Simulation summary

Formula & Symmetry & Case & Method & Remark & Result \\
\hline
quaternary Heusler CrFeCoGe & F-43m & - & PBEsol & - & C12 228.4 GPa; C44 138.9 GPa; maximum site-projected spin moment 1.659 μ_B; Voigt-Reuss-Hill Poisson ratio ν_VRH 0.375 \\
CaYPt2 & - & (110) film, about 10 Å thick (on the ordered crystal's own axes) & r2SCAN & - & workfunction 3.20 eV \\
monoclinic AlGaSSe2 & Cc, #9 & - & PBEsol & without LO-TO splitting & highest optical phonon frequency at Γ 468 cm^-1 \\
orthorhombic CdHg2STe2 & Imm2, #44 & (100)-oriented surface, 8.9 Å thin film & PBEsol & - & surface energy γ 0.21 J/m² \\
orthorhombic AlN8Sc7 & Pmmm, #47 & C_N (site 1 of 4), 1/16 substitution & SOGGA & - & energy of substitution 4.09 eV \\
Sc8As4SbPSe2 & C2/m & - & LDA & doubtful: it includes the strain energy of another functional's geometry & E_form -1.53 eV/atom \\
monoclinic C6Hf2NbTa5 & Cm, #8 & near configuration & r2SCAN+SOC & doubtful: it includes the strain energy of another functional's geometry & E_int of the pair (< 0 for attraction) 0.082 eV \\
monoclinic Cl2Se2Zr & C2/m, #12 & atomically thin sheet, 2 monolayers & HSE06+D3 & - & mean nearest-neighbour distance 2.459 Å; vertical height h between the lowest and highest atoms 10.79 Å; average spacing between neighboring layers 6.535 Å \\
rhombohedral BiF6Ni & R-3, #148 & Zn_Ni, 1/4 substitution & r2SCAN+rVV10 & - & average DOS within approximately ±0.4 eV of the Fermi level 0.186 states/eV per atom \\
TlI3 & Pnma & - & PET-OMAD-S (machine-learned potential) & - & E_form -0.50 eV/atom \\
tetragonal Co2Ni3PtV2 & I4mm, #107 & - & MACE-MPA-0 (machine-learned potential) & - & V/N 12.1 Å³/atom \\
FeSi-type RuSi & P2_13, #198 & Se_Ru, 1/16 substitution & revPBE0 & doubtful & total spin magnetic moment of the cell 0.250 μ_B; maximum site-projected spin moment 0.098 μ_B \\
Ca2Fe2Ge2N & C2/m & (010) surface, 3.9 Å film & WC & doubtful: it includes the strain energy of another functional's geometry & surface energy γ 1.59 J/m² \\
rhombohedral LaO2Y & R-3m, #166 & - & r2SCAN & - & E_form -3.08 eV/atom \\
BaAg2Al2 & I4/mmm & - & PBEsol & - & calculated band gap 0.00 eV \\
tetragonal AlBaFSi & P4/nmm, #129 & (100)-oriented surface, 12.6 Å thin film & HSE06 & - & VBM depth below vacuum 3.39 eV \\
rhombohedral As2GaIn & R-3m, #166 & (11-20)-oriented surface, 9.6 Å thin film & r2SCAN+SOC & - & average DOS within approximately ±0.2 eV of the Fermi level 0.173 states/eV per atom \\
cubic InN & - & Ni_In, 1/16 substitution & PBEsol & - & total spin magnetic moment of the cell 2.926 μ_B; maximum site-projected spin moment 1.550 μ_B \\
trigonal C2Hf3NbSi2 & P3m1, #156 & neutral Hf_Nb, 32-atom host supercell & rSCAN & - & average DOS within approximately ±0.4 eV of the Fermi level 0.372 states/eV per atom \\
SrPO3F & P21/c & neutral O interstitial, 24-atom cell, from the pure elements & MACE-MPA-0 (machine-learned potential) & - & formation energy E_f 2.09 eV \\
monoclinic AsGaIn7P7 & Pm, #6 & neutral Vac_In (site 4 of 7), 32-atom supercell, elemental reference states & MS-PBEl & doubtful: it includes the strain energy of another functional's geometry & formation energy E_f 3.55 eV \\
cubic Ba2H6Ru & Fm-3m, #225 & neutral Vac_Ba, 36-atom supercell, elemental reference states & MACE-MPA-0 (machine-learned potential) & - & formation energy E_f 4.13 eV \\
hexagonal AuPd2Zn6 & P-62m, #189 & neutral Vac_Pd, 27-atom host supercell & BLYP & - & average DOS within approximately ±0.4 eV of the Fermi level 0.332 states/eV per atom \\
antifluorite Br6IrK2 & - & (111)-oriented surface, 5.9 Å thin film & r2SCAN & - & workfunction 6.16 eV \\
rhombohedral Bi3Se4 & R-3m, #166 & Zr_Bi (site 2 of 2), 1/12 substitution & rVV10 & - & energy of substitution -1.35 eV \\
Ni4CuAl3 & P4/mmm & - & PET-OMat-S (machine-learned potential) & without LO-TO splitting & highest optical phonon frequency at Γ 357 cm^-1 \\
tetragonal MnNi5P & P4/mmm, #123 & - & PBEsol & - & average DOS within approximately ±0.4 eV of the Fermi level 0.613 states/eV per atom; spin polarisation of the electronic states near the Fermi level 38.12 %; maximum site-projected spin moment 3.325 μ_B \\
tetragonal GeHgMgP4Pb & I-4, #82 & - & rVV10 & - & calculated band gap 0.00 eV \\
PtGeS2Se & C2/m & P substituting for S (2-fold site), 8.33% P & r2SCAN+rVV10 & - & lattice parameter along the a axis 14.39 Å; b 3.535 Å; cell parameter along the c axis 9.411 Å; average of the 2 shortest interatomic distances from the doping site 2.318 Å; ΔV_atom/V_atom -0.160 % \\
beta-Ge2Mo & I4/mmm, #139 & Lu_Mo, 1/9 substitution & HSE06 & doubtful: it includes the strain energy of another functional's geometry & energy of substitution 0.87 eV \\
AsP & - & sheet & r2SCAN & - & VBM depth below vacuum 6.01 eV \\
monoclinic AgHg2InS4 & Cm, #8 & - & HSEsol & - & calculated band gap 0.58 eV \\